Calculations on C solute in an interstitial site of the asymmetric Σ17 (61.9°) (1 -5 5)/(-7 -1 1) grain boundary of bcc Mo (number 3 of 64 candidate sites, most stable first, ranked by a machine-learned force field, solute areal density 0.71 nm⁻²) with DFT-r2SCAN (remark: not checked against measurements) yield a segregation energy, E_seg = E(segregated) − E(most stable site in bulk Mo) of -1.82 eV.